Simulation summary

crystal	symmetry	case	method	remark	result
YNi3ZnAl	P2/m	on the lattice of CaNi3ZnAl	DFT-r2SCAN	-	resistivity at 300 K 15.3 μΩ cm
NiAu4Cu2	I4/mmm	-	DFT-PBEsol	without LO-TO splitting	top optical phonon 240 cm⁻¹